With HSE, we obtain for a neutral nickel vacancy (site 2 of 4) in Ni4AuAgIn6 (P2/m, No. 10) (36-atom supercell) a density of states within about 0.4 eV of the Fermi level of 0.357 states/eV per atom.

Calculations on a substitutional zirconium impurity at the hafnium site in HfPtAl (P-62c, No. 190) (sublattice concentration 1/12) with r²SCAN yield a density of states within about 0.4 eV of the Fermi level of 0.367 states/eV per atom.

Calculations on a substitutional gallium impurity at the gold site (next to 8 Au and 6 Mg) in Mg2Au4Sn (C2/m, No. 12) (sublattice concentration 1/24) with r²SCAN yield a density of states within about 0.4 eV of the Fermi level of 0.259 states/eV per atom.

Calculations on Cd substituting for Mg in Mg2TaPd9 (P4/mmm) (1 in 8) with r2SCAN+SOC yield a density of states within about 0.4 eV of the Fermi level of 0.651 states/eV per atom.

With TM, we obtain for CaRhAl5 (P4/mmm, No. 123) a density of states within about 0.4 eV of the Fermi level of 0.355 states/eV per atom.

Calculations on KAgF3 (Pm-3m) with LDA yield a density of states within about 0.4 eV of the Fermi level of 0.245 states/eV per atom.

Calculations on NbMnRh6 (P4/mmm, No. 123) with GGA-PBEsol yield a density of states within about 0.4 eV of the Fermi level of 0.933 states/eV per atom, a spin polarisation near the Fermi level of 23.97 % and a largest spin moment on one atom of 3.173 μB.

Calculations on a substitutional zirconium impurity at the strontium site in SrZn4Si3 (P4/mmm, No. 123) (sublattice concentration 1/4) with r2SCAN-L yield a density of states within about 0.4 eV of the Fermi level of 0.275 states/eV per atom.

With r²SCAN, we obtain for a substitutional nitrogen impurity at the sulfur site (site 2 of 3) in enargite-type Cu3SbS4 (sublattice concentration 1/16) a density of states within about 0.4 eV of the Fermi level of 0.307 states/eV per atom.

With MS0, we obtain for TaNbPt4Al10 (Cmmm, No. 65) a density of states within about 0.4 eV of the Fermi level of 0.390 states/eV per atom and an energy of mixing from NbPt2Al5 and TaPt2Al5 in the I4/mmm structure of 2.098 meV/atom.

Calculations on a substitutional silver impurity at the copper site in Ca4Cu (P-1, No. 2) (sublattice concentration 1/6) with r²SCAN yield a density of states within about 0.4 eV of the Fermi level of 0.899 states/eV per atom.

With r²SCAN, we obtain for a substitutional gallium impurity at the zinc site in CsCl-type ScZn (sublattice concentration 1/16) a density of states within about 0.4 eV of the Fermi level of 0.726 states/eV per atom.

With LDA, we obtain for a substitutional bismuth impurity at the antimony site in Au2In2SnSb (P-4m2, No. 115) (sublattice concentration 1/4) a density of states within about 0.4 eV of the Fermi level of 0.413 states/eV per atom.

With MS-PBEl, we obtain for Au5Cu3 (Cmmm, No. 65) a density of states within about 0.4 eV of the Fermi level of 0.301 states/eV per atom.

With r²SCAN, we obtain for Sr2CuAu3Sn4 (P1) a density of states within about 0.4 eV of the Fermi level of 0.367 states/eV per atom and an energy of mixing from SrCu2Sn2 and SrAu2Sn2 in the C2/m structure of -0.066 meV/atom.

Calculations on Au substituting for Rh (4-fold site) in La2Rh3PtP4 (C222) (1 in 9) with GGA-PBEsol yield a density of states within about 0.4 eV of the Fermi level of 0.422 states/eV per atom.

Calculations on a substitutional selenium impurity at the sulfur site (site 2 of 2) in La8As3PS4 (R-3m, No. 166) (sublattice concentration 1/8) with HSE yield a density of states within about 0.4 eV of the Fermi level of 0.315 states/eV per atom.

With HSE, we obtain for a neutral Te vacancy in Nb5Te (Cmmm) (24-atom cell) a density of states within about 0.4 eV of the Fermi level of 0.724 states/eV per atom.

With r²SCAN, we obtain for a neutral Si vacancy (5-fold site) in Ca2Rh4AlSi3 (P-4m2) (40-atom cell) a density of states within about 0.4 eV of the Fermi level of 0.396 states/eV per atom.

With GGA-PBEsol, we obtain for a substitutional arsenic impurity at the silicon site in Nb4AlSiC2 (P-6m2, No. 187) (sublattice concentration 1/4) a density of states within about 0.4 eV of the Fermi level of 0.369 states/eV per atom.

Calculations on TaWCo3Ni3 (Amm2) with SG4 yield a density of states within about 0.4 eV of the Fermi level of 0.702 states/eV per atom.

Calculations on a neutral Hf-on-Al antisite in HfPt5Al (P4/mmm) (28-atom cell) with r²SCAN yield a density of states within about 0.4 eV of the Fermi level of 0.266 states/eV per atom.

With GGA-PBEsol, we obtain for As substituting for Ge in Cu2Sb-type MnAlGe (P4/nmm) (1 in 8) a density of states within about 0.4 eV of the Fermi level of 0.605 states/eV per atom, a spin polarisation near the Fermi level of -43.22 % and a largest spin moment on one atom of 1.642 μB.

Calculations on Ti3VMo4Pd4 (I4mm, No. 107) with r2SCAN+SOC yield a density of states within about 0.4 eV of the Fermi level of 0.621 states/eV per atom and an energy of mixing from VMoPd and TiMoPd in the P4/nmm structure of -3.213 meV/atom.